compound & case & functional & remark & O 1s binding energy shift in the initial-state approximation, relative to the O mean in the pristine film [eV] & initial-state contribution to the O 1s binding energy shift, referenced to the same atom with no defect present [eV] \\
\hline
InGaZnO$_{4}$ quenched into the amorphous state at 270 K ps⁻¹ & O atom (bonded to 1 In and 2 Ga; 2.52 Å from the defect) at an O vacancy holding one H (charge +1; as H on metal; the missing O was bonded to 2 In and 2 Zn; nearest metals Zn at 1.8 Å, Zn at 1.8 Å, In at 2.6 Å, In at 2.7 Å and Ga at 2.8 Å) & r2SCAN meta-GGA & not checked against measurements; a learned potential made the glass; without the cell's charged background, about 0.2 eV higher per unit of positive charge; with the core hole its sign may differ & 0.08 & 0.05 \\